At the ωB97X-D3(BJ) level, gaseous Ca(allyl)⁺ (singlet, cation of: (allyl)calcium) shows an energy of zero-point vibrations of 1.879 eV. According to ωB97X-D3(BJ), gaseous NMe3⁺ (doublet, cation of: trimethylamine) has an energy of zero-point vibrations of 3.249 eV. According to ωB97X-D3(BJ), gaseous GeH2F (name: fluorogermyl radical) has an energy of zero-point vibrations of 0.441 eV. According to ωB97X-D3(BJ), gaseous MoCl4I⁻ (triplet, anion of: tetrachloroiodomolybdenum) has an energy of zero-point vibrations of 0.158 eV, a harmonic frequency of the softest vibrational mode of 67 cm-1 and a highest ν_harm of 425 cm-1. According to ωB97X-D3(BJ), gaseous ZnEt(CF3)⁺ (doublet, cation of: ethyl(trifluoromethyl)zinc) has an energy of zero-point vibrations of 2.070 eV. At the ωB97X-D3(BJ) level, gaseous HfCl4(SMe2)⁺ (doublet, cation of: tetrachloro(dimethyl sulfide)hafnium) shows an energy of zero-point vibrations of 2.215 eV. At the ωB97X-D3(BJ) level, gaseous InO (name: indium monoxide) shows an energy of zero-point vibrations of 0.032 eV and a harm. freq. of 517 cm-1. At the ωB97X-D3(BJ) level, gaseous SnCl2(OMe2)⁻ (doublet, in loosely held pieces, anion of: dichloro(dimethyl ether)tin) shows an energy of zero-point vibrations of 2.248 eV. According to ωB97X-D3(BJ), gaseous SnBr (name: tin monobromide) has an energy of zero-point vibrations of 0.016 eV and a harm. freq. of 260 cm-1. At the ωB97X-D3(BJ) level, gaseous Mn(O2CH) (name: (formato)manganese) shows an energy of zero-point vibrations of 0.632 eV, a harmonic frequency of the softest vibrational mode of 234 cm-1 and a highest ν_harm of 3067 cm-1. At the ωB97X-D3(BJ) level, gaseous PS⁺ (singlet, cation of: phosphorus monosulfide) shows an energy of zero-point vibrations of 0.058 eV and a harm. freq. of 939 cm-1. At the ωB97X-D3(BJ) level, gaseous P(CF3)⁻ (doublet, anion of: (trifluoromethyl)phosphorus) shows an energy of zero-point vibrations of 0.349 eV, a harmonic frequency of the softest vibrational mode of 132 cm-1 and a highest ν_harm of 1088 cm-1. At the ωB97X-D3(BJ) level, gaseous Ti(C5Me5)(OMe)3⁻ (doublet, anion of: trimethoxo(pentamethylcyclopentadienyl)titanium) shows an energy of zero-point vibrations of 9.423 eV. At the ωB97X-D3(BJ) level, gaseous LaF2 (name: lanthanum difluoride) shows an energy of zero-point vibrations of 0.074 eV. At the ωB97X-D3(BJ) level, gaseous TaHF4⁻ (doublet, anion of: tetrafluorohydridotantalum) shows an energy of zero-point vibrations of 0.366 eV, a harmonic frequency of the softest vibrational mode of 52 cm-1 and a highest ν_harm of 1783 cm-1. At the ωB97X-D3(BJ) level, gaseous SiH3Me (name: methylsilane) shows an energy of zero-point vibrations of 1.672 eV, a harmonic frequency of the softest vibrational mode of 201 cm-1 and a highest ν_harm of 3149 cm-1.